Crystal	Symmetry	Case	Theory	Result
La₈Sr₂GeSi₅O₂₆(100)	P1, No. 1	-	r²SCAN	surface energy 0.9 J m-2
Cd₃CaO₄	I4/mmm, No. 139	-	r2SCAN+rVV10	magnetic moment per atom 0.0 μB per atom
HfSc₅N₄	C2/m, No. 12	point defect Hᵢ	GGA-PBEsol	E_bind (single H interstitial) 0.91 eV; relaxation volume of one H interstitial -0.7 Å³; change in total magnetic moment of the cell on adding one H atom 0.00 μB
Zn₃Rb₂O₄	C2/c, No. 15	-	r²SCAN	calculated band gap 2.0 eV
Ga₂InN₃	Cmc2₁, No. 36	-	TASK	calculated band gap 2.0 eV
BiY₃S₆	P2₁/m, No. 11	-	derived from HSE06, and from the study of self-trapping (r2SCAN, with the carrier's self-interaction removed), with any spin-orbit correction	calculated separation of the self-trapped hole level from the CBM (any SOC correction included in the gap) 1.13 eV
W₃Ti(211)	Fm3̄m, No. 225	-	r²SCAN	surface energy 3.4 J m-2
IrCsO₄	I4₁/a, No. 88	-	r²SCAN	modulus of rigidity 5 GPa; Young's modulus E 13 GPa